{"formula": "second transition state in the aqueous cleavage of the Si-F bond of Si(OH)3-F by OH⁻", "case": "3 further explicit waters, etchant at 1 mol/L, associative path; at this point: Si-F breaks", "xc": "B3LYP-D4/C-PCM", "Si–F_LG distance (LG: leaving group) [Å]": 2.147, "absolute value of the imaginary frequency [cm^-1]": 156}
{"formula": "Mo3Ir", "sg": "Pm-3n, No. 223", "xc": "HSE06", "remark": "not checked against measurements; the lattice has imaginary phonons at 295 K in one or more functionals", "total Fermi surface area, summed over both spins [Å⁻²]": 29.1, "⟨v_F⟩ [×10⁵ m/s]": 4.20, "Fermi-level DOS per atom [states/(eV atom)]": 0.770}
{"formula": "layered hexagonal (held flat) Al0.67Sc0.33N with B on 8.33% of the cation sites", "case": "clamped to the wurtzite phase's (0001) plane at -2% biaxial strain, one quasi-random Al28Sc16B4N48 cell", "xc": "PBEsol", "remark": "not checked against measurements", "unit-cell parameter a [Å]": 3.187, "c [Å]": 4.691}
{"formula": "the aqueous equilibrium [Zr(OH)4(H2O)2] + HSO3⁻ + H⁺ ⇌ [Zr(SO3)(OH)2(H2O)4]", "case": "ligand, in any protonation state: sulfite", "xc": "DLPNO-CCSD(T)/CBS//B3LYP-D4 plus ωB97M-V/SMD solvation with no outer waters and a literature proton hydration energy", "remark": "not checked against measurements, and ωB97M-V/SMD's mean absolute error on binding constants is 8.1 log units", "base-10 logarithm of the equilibrium constant at 25 °C": 8.7}
{"formula": "m-HfO2", "case": "interstitial B atom, charge -2, spin 1/2, about C1 symmetry, nucleus: B with 1 O at 1.48 Å and 5 Hf at 2.26 to 2.83 Å, part of the defect and with the most spin", "xc": "HSE06", "remark": "this charge is never the stable one; in a test radical the isotropic part was over 25% off the all-electron value", "¹¹B isotropic HFCC [MHz]": 22.9, "dipolar hyperfine coupling T of ¹¹B (A∥ = a_iso + 2T) [MHz]": 27.4}
{"formula": "amorphous gallium zinc oxide with an atomic Ga:Zn ratio of 1:1", "case": "O atom (neighbours Zn at 1.96 Å (which has 4 O), Zn at 1.98 Å (4 O), Zn at 2.02 Å (4 O), Zn at 2.09 Å (5 O)), defect-free, melt-quenched sample 2", "xc": "r²SCAN ΔSCF", "remark": "not checked against measurements; a learned potential made the glass", "O 1s core-level binding energy shift relative to the O average in the defect-free film [eV]": -0.54}
{"formula": "MoH2Cp2 adsorbed on Mo(110) precovered with 6.8 O per nm²", "case": "1.75 nm² surface supercell", "xc": "r²SCAN+rVV10//rev-vdW-DF2", "remark": "the same calculation in rev-vdW-DF2 missed its lab check on clean surfaces", "adsorption energy, with more negative values meaning stronger binding [eV]": -3.38}
{"formula": "gas-phase dissociation Ir(iPr-amd)(CO)2⁺ → Ir(iPr-amd)(CO) + CO⁺", "case": "iPr-amd: N,N'-diisopropylacetamidinato", "xc": "ωB97M-V//ωB97X-D3(BJ)", "remark": "not checked against measurements", "energy of dissociation at 0 K [eV]": 9.80}